Crystal & Symmetry & Case & Functional & Remark & Result \\
\hline
Sr3Ta2O8 & C2/c & at 600 K & r2SCAN & - & cutoff frequency for 50% of the phonon heat transport 43 cm^-1; cutoff frequency for 90% of the phonon heat transport 143 cm^-1 \\
RuRh$_2$Ga$_3$ intermetallic & P4/mmm & - & r2SCAN & - & ħω_p,a 4.9 eV; ħω_p,c 4.6 eV \\
Ba$_2$SrIn$_2$As$_4$ (barium strontium indium arsenide) & C2/m & - & HSE06 with spin–orbit coupling & - & intrinsic Seebeck coefficient at 600 K with DOS scattering -427 uV/K; intrinsic Seebeck coefficient at 900 K with DOS scattering -289 uV/K \\
ordered Hg$_{0.5}$Cd$_{0.5}$S & P$\bar{4}$m2 & holes & HSE06 with spin–orbit coupling & - & maximum PF/τ at 300 K 15 ×10¹⁰ W/(m K² s); maximum PF/τ at 600 K 42 ×10¹⁰ W/(m K² s); maximum PF/τ at 900 K 74 ×10¹⁰ W/(m K² s) \\
Cs$_2$CoS$_2$ (cesium cobalt sulfide) & Ibam & at 300 K & r2SCAN+rVV10 & - & median group velocity v$_g$ of the heat carriers in the most thermally resistive direction 1.3 km s⁻¹; median lifetime of heat-carrying phonons along the direction of lowest thermal conductivity 7.5 ps \\
Sr$_4$SnO$_6$ (strontium tin oxide) & R$\bar{3}$c & at 600 K & r2SCAN & - & third- to second-order force ratio F$_3$/F$_2$ in percent at classical thermal displacements 23; percentage contribution of four-phonon processes to the scattering of heat-carrying phonons 14; coherence contribution to lattice thermal conductivity in percent 28 \\
InGaVF$_6$ (indium gallium vanadium fluoride) & P312 & - & r2SCAN+U and HSE06 & - & maximum longitudinal piezoelectric coefficient e$_{33}$* 0.05 C m⁻²; max. longitudinal piezo coefficient d 1.4 pC/N; largest piezoelectric shear constant d 3.3 pC/N; hydrostatic d coefficient magnitude 0.0 pC/N; longitudinal piezoelectric g constant maximised over direction 19.8 mV m/N; maximum thickness-mode electromechanical coupling coefficient k_t² 0.0 % \\
WSe2 & P63mc & - & r2SCAN+rVV10 and r2SCAN & signs depend on the cell's orientation & piezoelectric coefficient d$_{15}$ -1.1 pC/N; piezoelectric coefficient d$_{31}$ 0.0 pC/N; piezoelectric coefficient d$_{33}$ -0.9 pC/N \\
TbCoSi$_3$ (terbium cobalt silicide) & I4mm & - & r2SCAN & - & median phonon energy weighted by contribution to the resistivity at 77 K 18 meV \\
CaMo2O7 & P21 & - & r2SCAN & without LO-TO splitting & highest Γ-point phonon frequency 1006 cm^-1 \\
LiCaAlN$_2$ (lithium calcium aluminum nitride) & P2$_1$/c & at 600 K & r2SCAN & - & grain-interior phonon thermal conductivity parallel to a at 100 nm grain size 3.6 W/mK; intragrain lattice thermal conductivity along b for a grain size of 100 nm 3.9 W/mK; lattice thermal conductivity κ$_L$ of an individual 100 nm crystallite along the c axis 4.1 W/mK \\
δ-zinc(II) chloride & - & at 300 K & r2SCAN+rVV10 & - & cutoff frequency for 50% of the phonon heat transport 33 cm^-1; cutoff frequency for 90% of the phonon heat transport 87 cm^-1 \\